Calculated properties

BeTe (F-43m, No. 216) (-1.5% uniaxial strain parallel to [110]) was studied in PBEsol+D3(BJ)+SOC, where its volume equals 21.1 Å³ per atom.
Within WC, 6H-ZnS (P63mc, No. 186) (remark: doubtful: it includes the strain energy of another functional's geometry) is found to have a formation energy of -0.83 eV per atom. As measured, ZnS (phase not stated) has a formation enthalpy of -202.9 kJ/mol (298 K).